First-principles data

Q: What does PET-OMAD-S (machine-learned potential) give for a neutral Mo vacancy in TaW2Mo [P4mm] (32-atom cell, from the pure elements)?
A: The formation energy is 3.39 eV.

Task: estimate the r²SCAN+D3(BJ)-ATM result for the Sb_Cd (q = 0) defect in Ca2CdSbBi [Cmc21] (30-atom cell, from the pure elements) (remark: doubtful: it includes the strain energy of another functional's geometry).
Answer: formation energy 1.74 eV

Task: estimate the DFT-LDA result for a neutral As vacancy (site 5 of 7) in In3GaAl3As7 [Imm2] (28-atom cell, from the pure elements) (remark: doubtful: it includes the strain energy of another functional's geometry).
Answer: formation energy 2.93 eV

Q: What does r²SCAN+SOC give for the V_Al (q = 0) defect (site 2 of 5) in Al5Ga3PAs7 [Pm] (32-atom cell, from the pure elements) (remark: doubtful: it includes the strain energy of another functional's geometry)?
A: The formation energy is 4.86 eV.